Crystal & Symmetry & Case & Theory & Remark & Isotropic ⁶⁹Ga hyperfine coupling a [MHz] & Axial ⁶⁹Ga hyperfine coupling b (A∥ = a + 2b) [MHz] \\
\hline
wurtzite GaN & P6_3mc & nitrogen-site sulfur adjacent to a vacancy on the nitrogen sublattice, charge +1, spin 1/2, about C1 symmetry, nucleus: Ga with 4 N at 1.94 to 1.95 Å, 3.16 Å from the atom with the most spin & DD-PBE0 on HSE06 geometries & the isotropic part lacks core polarization & 55.2 & 4.06 \\